crystal & symmetry & theory & energy of the self-trapped electron level below the conduction band edge [eV] & electron self-trapping energy [eV] \\
\hline
Ti2GeO6 & P42/mnm & r2SCAN meta-GGA & 0.64 & 0.06 \\